Ba2SrUO6 (space group R-3), wavelength: 193 | HSE06 with independent particles | α_HSE06(193 nm): 23.87 per μm | ion-clamped IPA dielectric constant computed on HSE06 bands: 3.73 | HSE06 Abbe number: 32.8